First-principles data

| Formula | Space group | System | experiment | Method | Remark | Result |
|---|---|---|---|---|---|---|
| LaIr₂GaGe | P4/nmm, No. 129 | - | - | DFT-PBEsol | - | lowest optical-branch frequency at the BZ center (negative for an imaginary mode) 53.53 cm^-1 |
| ZnAu11Ga9Sb9 | P31m | - | - | r2SCAN+D4+SOC | - | density of states within about 0.4 eV of the Fermi energy 0.349 states/eV per atom |
| La₂Cr₄SiGe₃C₂ | I4mm, No. 107 | - | - | DFT-PBEsol | - | density of states within about 0.4 eV of the Fermi energy 0.717 states/eV per atom; spin polarization ratio near the Fermi energy 4.69 %; highest spin magnetic moment among all atomic sites 0.445 μB; alloy formation enthalpy from the P4/mmm parent compounds LaCr₂Si₂C and LaCr₂Ge₂C 0.150 meV per atom |
| dibarium germanate | I4/mmm, No. 139 | (001) surface, 19.4 Å thick film | - | MS-PBEl | doubtful: it includes the strain energy of another functional's geometry | surface formation energy 0.2 J/m2 |
| Sb4SeSTe4 | Pm | - | - | rev-vdW-DF2 | - | arithmetic mean of the Voigt and Reuss shear moduli 18.09 GPa; VRH Young's modulus 44.94 GPa; maximum zone-centre phonon frequency ω_max of the modelled cell 216.7 cm^-1; alloy formation enthalpy from the P2/m parent compounds Sb₂SeTe₂ and Sb₂STe₂ -0.106 meV per atom; Poisson's ratio (Voigt–Reuss–Hill average) 0.242 |
| Ca₂Zn₂SiGe | P6̄m2, No. 187 | neutral vacant Ca site, 24-atom simulation cell | - | r2SCAN+SOC | - | density of states within about 0.4 eV of the Fermi energy 0.389 states/eV per atom |
| K₂TeBr₄I₂ | I4/m, No. 87 | substitutional Se impurity at the Te site, site fraction 1/4 | - | RS-DDH | - | calculated maximum gap around the Fermi energy 2.804 eV; calculated occupied-unoccupied gap 2.804 eV |
| BaPt4Si4 | I4/m | - | - | DFT-PBEsol | without LO-TO splitting | highest Γ-point phonon frequency 425 cm^-1 |
| zirconium(IV) molybdate | C2/m, No. 12 | - | - | G0W0+BSE | - | EB of the lowest-lying direct exciton 0.863 eV; excitation energy of the lowest-lying bright excitonic state 3.875 eV; optical reflectance for 589 nm light 12.75 %; n(589 nm) 2.111 |
| In₃Se₂ | Fdd2, No. 43 | (100) surface, 9.1 Å thick film | - | DFT-HSE06 | doubtful: it includes the strain energy of another functional's geometry | surface formation energy 0.2 J/m2 |
| Nb₄VTl | Amm2, No. 38 | - | - | DFT-HSE06 | - | density of states within about 0.4 eV of the Fermi energy 0.603 states/eV per atom; alloy formation enthalpy from the Cmmm parent compounds V₅Tl and Nb₅Tl 25.27 meV per atom |
| SrPb₂F₆ | Immm, No. 71 | (001) surface, 6.2 Å thick film | - | DFT-PBEsol | - | surface formation energy 0.3 J/m2 |
| AgAlS₂O₈ | C2/m, No. 12 | - | - | DFT-PBEsol | - | average electronic part of the relative permittivity 2.793; static refractive index n(0) averaged over directions 1.671 |
| Co₈Si | I4/mmm, No. 139 | - | - | SevenNet-0 (machine-learned potential) | - | elastic modulus C44 104.7 GPa; Poisson's ratio (Voigt–Reuss–Hill average) 0.358; aggregate compressional wave velocity VP 5.938 km/s; aggregate shear-wave velocity VS 2.792 km/s; Debye characteristic temperature from elastic data 422.7 K |
| CsK2Br3 | P-3m1 | S substituting for Br (next to 6 K), 1 in 12 | - | DFT-HSE06 | - | calculated maximum gap around the Fermi energy 2.558 eV; calculated occupied-unoccupied gap 1.994 eV; total spin magnetic moment of the cell 1 μB |
| Ta₃MnRu₂ | P4/mmm, No. 123 | (110) surface, 4.3 Å thick film | - | DFT-HSE06 | doubtful: it includes the strain energy of another functional's geometry | surface formation energy 2.7 J/m2 |
| IrRh2NiAl4 | R-3m | neutral Ni-on-Ir antisite, 32-atom cell, from the pure elements | - | DFT-PBEsol | - | energy of formation 0.7 eV |
| Ba2Pd6GeAs | R-3m | neutral As-on-Pd antisite, 30-atom cell, from the pure elements | - | DFT-PBEsol | - | energy of formation 0.5 eV |
| Ga₄NPAs₂ | I4̄2m, No. 121 | substitutional Al impurity at the Ga site, site fraction 1/16 | - | DFT-HSE06 | doubtful: it includes the strain energy of another functional's geometry | substitutional energy -0.7 eV |
| ZnMoO4 | P2/c | Ge substituting for Mo, 1 in 4 | - | DFT-r2SCAN | - | total spin magnetic moment of the cell 2 μB; highest spin magnetic moment among all atomic sites 0.750 μB |
| 4Ha-tantalum(IV) selenide | - | substitutional O impurity at the Se site (site 3 of 4), with 3.12% oxygen | - | rVV10 | - | density of states within about 0.4 eV of the Fermi energy 0.667 states/eV per atom |
| scandium orthoaluminate perovskite | - | - | shear modulus = 140 GPa (perovskite, isotropic aggregate value), longitudinal speed of sound = 10.08 km/s (perovskite, isotropic aggregate value), transverse speed of sound = 5.72 km/s (perovskite, isotropic aggregate value) | DFT-HSE06 | - | arithmetic mean of the Voigt and Reuss shear moduli 131.1 GPa; VRH Young's modulus 330.1 GPa; Poisson's ratio (Voigt–Reuss–Hill average) 0.259; aggregate compressional wave velocity VP 9.677 km/s; aggregate shear-wave velocity VS 5.517 km/s; Debye characteristic temperature from elastic data 869.6 K |
| Mn₂GeBr₆ | C2/m, No. 12 | substitutional Cu impurity at the Mn site, site fraction 1/8 | - | DFT-HSE06 | doubtful: the run may have ended in a false, metastable or unconverged electronic or spin state | calculated maximum gap around the Fermi energy 2.624 eV; total spin magnetic moment of the cell 34 μB |
| AgAl | C2/m | (100) surface, 12.2 Å film | - | vdW-DF-C09 | - | density of states within about 0.2 eV of the Fermi energy 0.377 states/eV per atom |